Computed values

Formula & Space group & System & Theory & Voronoi atomic spin population ρ [electrons] \\
\hline
monoclinic hafnium oxide & P2$_{1}$/c & nearest-neighbor Y$_{\mathrm{Hf}}$–Zr$_{\mathrm{Hf}}$ pair, charge 0, spin 1/2, about C1 symmetry, nucleus: Zr with 7 O at 1.99 to 2.26 Å, part of the defect, 3.72 Å from the atom with the most spin & DD-PBE0 on HSE06 geometries & -0.001 \\